Calculated properties

D022 tantalum trialuminide [I4/mmm], Be substitutional on Al (site 1 of 2), 1/27 substitution by DFT-HSE06 => ΔE_sub 0.57 eV
CrRuIrGa, (110) film, about 10 Å thick, with Mo for the outermost Cr by optB88-vdW => magnetization M 0.33 Bohr magnetons per atom
ZnHgS2, thin film exposing the (100) face, slab thickness of about 10 Å, indexed in the ordered cell, S atoms nearest the surface replaced with Te by DFT-PBEsol => conduction band minimum below the vacuum level 4.13 eV
ZrHfCN [I-4m2] by DFT (LDA) => theoretical bandgap 0.00 eV
dicobalt boride (Co2B) [I4/mcm] by PBEsol+DMFT => largest long-lived d-shell local moment in the paramagnetic state 0.460 Bohr magnetons, instantaneous d-shell moment (maximum over sites) 1.495 Bohr magnetons, quasiparticle mass renormalization 1.778
SrZn3 [C2/m], (100) surface, 15.2 Å film by DFT-PBEsol => specific surface energy 0.78 J/m2
VW2 [I4/mmm], Ti substituting for V, 1 in 9 by BEEF-vdW => average DOS within approximately ±0.4 eV of the Fermi level 0.640 states/eV per atom
SrZrPt2 [P4/mmm], (110) surface, 4.8 Å film by DFT-HSE06 => average DOS within approximately ±0.2 eV of the Fermi level 0.458 states/eV per atom
ZrSHBr [R3m], 2D sheet, 1L nanosheet by HSE06+BSE => lowest direct exciton binding energy 0.902 eV, energy of the lowest optically active exciton 2.098 eV
Ni8Co4Fe [C2/m] by DFT-HSE06 => theoretical bandgap 0.00 eV
HgLi2SiSe4 [I-42m] by DFT-PBEsol => c13 28.54 GPa, c33 43.91 GPa, c44 13.86 GPa, VRH Poisson's ratio 0.333, isotropic aggregate VP 3.380 km/s, polycrystalline transverse sound velocity 1.692 km/s
PdAu2Zn5 [C2/m], Ni substituting for Pd, 1 in 4 by DFT-HSE06 => ΔE_sub 1.14 eV
BiY6Se5 [C2/m], neutral N in an interstitial position, relative to the pure elements, supercell of 36 atoms by PET-OMat-S (machine-learned potential) => defect formation energy -1.50 eV
VPd7 [I4/mmm], (100) surface, 3.9 Å film by DFT-PBEsol => theoretical bandgap 0.00 eV
(010) Co2La6N surface [C2/m], 7.7-Å-thick slab by DFT-HSE06 => theoretical bandgap 0.00 eV
Sc8C3Se3O [R-3m], N substitutional on C, 1/6 substitution by DFT-PBEsol => ΔE_sub -2.31 eV
cubic perovskite rubidium cadmium fluoride, Ag substitutional on Cd, 1/7 substitution by DFT-PBEsol => ΔE_sub 3.36 eV
Sn7BeRu4 [Cm], middle dopant–dopant configuration by DFT-HSE06 (remark: doubtful: it includes the strain energy of another functional's geometry) => pair interaction energy (negative = attractive) -0.375 eV
Co2Al5 [P63/mmc] by r2SCAN-L (remark: doubtful: it includes the strain energy of another functional's geometry) => E_form -0.45 eV/atom [measured: formation enthalpy = -70 kcal/mol (298 K)]
Cu5PdBaP2 [P4/mmm] by r2SCAN-L => average DOS within approximately ±0.4 eV of the Fermi level 0.339 states/eV per atom
BeZnTe2 [Pna21], (010) surface, 16.5 Å film by rSCAN => conduction band minimum below the vacuum level 3.15 eV
(11-20) IrSb surface [P6_3/mmc], 6.0-Å-thick slab by r2SCAN+SOC => average DOS within approximately ±0.2 eV of the Fermi level 0.771 states/eV per atom
1T-zirconium ditelluride, Na substitutional on Zr, 1/9 substitution by HSE06+D3(BJ) => ΔE_sub 3.27 eV
In3Sc2N5 [R3m] by optPBE-vdW => harmonic average of the effective mass of holes over crystal directions 0.499 mₑ